Simulation summary

thermal ALD of NiAl on Al-terminated NiAl(100) from NiCp(NO), then Al(CH3)2Cl, then H2, doses: 10 Pa for 2 s then 100 Pa for 10 s then 100 Pa for 10 s, with 5 s purges; a mean-field microkinetic model on optB88-vdW//rev-vdW-DF2 (worse than guessing on published processes) (remark: this model missed its lab check; growth from the precursor alone may be false; the precursor already loosens a ligand as it lands; the model has no sink for the precursor's carbon, so any that stays limits growth; saturation is unsure, as dense layers rebuild the surface; the cycles deposit an excess of the co-reactant's metal, with solid AlN favoured; the co-reactant alone keeps depositing its own metal); net Al growth per cycle (400 °C) 38 atoms/nm²; net Ni growth per cycle (400 °C) 0.012 atoms/nm²
RuCl₄/AlH(CH₃)₂ thermal ALD of RuAl (RuCl₄ dosed first) on Al/Ru-terminated RuAl(110), doses: 10 Pa for 2 s then 100 Pa for 10 s, with 5 s purges; a mean-field microkinetic model on rev-vdW-DF2 (worse than guessing on published processes) (remark: this model missed its lab check; growth from the precursor alone may be false; some by-products' volatility is assumed; saturation is unsure, as dense layers rebuild the surface; no growth of RuAl, with solid C favoured; that may be false, as this functional puts deposition too far uphill; not yet steady); net Al growth per cycle (100 °C) 0.020 atoms/nm²; net Ru growth per cycle (100 °C) 0.0090 atoms/nm²